Compound; Space group; System; Method; Remark; Result
delafossite silver aluminum oxide; No. 166; uniaxially strained by -2.4% along [1-100], zero transverse strain; MACE-MPA-0 (machine-learned potential); -; "energy relative to the unstrained structure 6.092 meV per atom; uniaxial stress (+ tensile, − compressive) -7.304 GPa"
In1 Sb4 Se7; No. 164; -; vdW-DF2; doubtful: it includes the strain energy of another functional's geometry; formation enthalpy -0.2 eV atom⁻¹
Cd2SnGeP2Sb2; C2; -; DFT (PBEsol); -; atomic volume 28 A^3/atom
GaB4As3PSb; P1; -; hybrid DFT (HSE06); -; "a 5.009 angstrom; cell length b 6.085 angstrom; c 6.098 angstrom; density ρ 5.255 g/cm3; average nearest-neighbor distance 2.083 angstrom; d_min(B–first shell) 1.980 angstrom"